| crystal | symmetry | case | functional | result |
|---|---|---|---|---|
| CdCu2GeS2Te2 | P1 | - | DFT-PBEsol | computed bandgap 0.00 eV |
| SnPbO3 | I4/mcm | +1.5% equibiaxial strain in (001) | rMS-RPBEl | E(ε) − E(0) 3.967 meV atom⁻¹; mean in-plane normal stress in the tension-positive convention 3.486 GPa |